First-principles data

r2SCAN meta-GGA gives yttrium dioxymonocyanamide (P6_3/mmc) a density of 4.26 g cm⁻³, an energy above the convex hull of competing phases of -65 meV atom⁻¹ and a cohesive energy Ec of 6.84 eV/atom.

r2SCAN meta-GGA gives SbOCl (C2/m) a net magnetization of 0.00 μB/atom.

HSE06 hybrid DFT gives BaLa2MgO5 (Immm) a calculated energy gap of 4.05 eV.

r2SCAN+rVV10 predicts that ScGe2Cl6F (P-6m2) has an E_f of -1.55 eV/atom.

a learned potential, in random cells that it relaxed and DFT didn't predicts that HfTi2Os3 (P4/mmm) (pair: Hf Ti) has an ordering energy from a machine-learning potential, with cells relaxed by the potential rather than by DFT of 7 meV atom⁻¹.

PBEsol, for the best-conducting or the mean polarisation predicts that Ba2PdTe4 (Immm) (wavelength: 633, thickness: 10) has a lowest plasmon energy ħω_p (highest-conductivity or averaged polarization) of 1.44 eV and an interband onset energy (interband ε₂ = 1, best-conducting or average polarisation) of 1.28 eV.

DD-RSH-CAM with spin-orbit coupling gives NaH2S(SeH) (Cc) a calculated energy gap of 5.30 eV.

HSE06+D3 predicts that InAlS3 (Cc) has a mean atomic volume of 22.2 Å³/atom.